First-principles data

Crystal	Space group	System	Theory	Result
PtIrGe2	#26	-3.6% equibiaxial strain in (010), other strain components zero	PBE	⟨dNN⟩ 2.454 Å; shortest Ge–X distance (X in the first shell) 2.446 Å; distance from germanium to the furthest atom in its first coordination sphere 2.870 Å
ordered Zr0.5Ti0.5Se2	-	2D slab, biaxially strained in plane by -1%	PBEsol	⟨dNN⟩ 2.568 Å; distance between the outermost atomic planes 3.235 Å; shortest Se–X distance (X in the first shell) 2.553 Å; distance from selenium to the furthest atom in its first coordination sphere 2.647 Å
zinc telluride	#181	+2.25% equibiaxial strain in (0001), other strain components zero	PBEsol	⟨dNN⟩ 2.702 Å; shortest Te–X distance (X in the first shell) 2.702 Å; distance from tellurium to the furthest atom in its first coordination sphere 2.702 Å
kalininite (zinc thiochromite)	-	-1.5% axial strain along [001] at fixed cross-section	PBE	⟨dNN⟩ 2.355 Å; shortest Cr–X distance (X in the first shell) 2.392 Å; distance from chromium to the furthest atom in its first coordination sphere 2.401 Å